First-principles data

Q: What does transition-state theory on optB88-vdW//r²SCAN+rVV10 (no better than guessing on published processes) give for the initial uptake of bis(1-dimethylamino-2-propoxo)copper with no inhibitor on clean (0001) surface of ruthenium in comparison with amorphous SiO2 bearing 4.1 OH per square nanometer (P_prec = 10 Pa) (remark: r2SCAN+rVV10 missed its lab check on sticking probabilities; first steps on ideal surfaces, not a film's selectivity; one patch of a glass that a learned potential made; the slab has a lower form; this approach missed its lab check on selectivity; uptake on Ru(0001) may be too high)?
A: The log10 of the ratio of the uptake rate on Ru(0001) to that on SiO2 at 150 °C is 0.0, the log10 of the ratio of the uptake rate on Ru(0001) to that on SiO2 at 250 °C is 0.0 and the log10 of the ratio of the uptake rate on Ru(0001) to that on SiO2 at 350 °C is 0.0.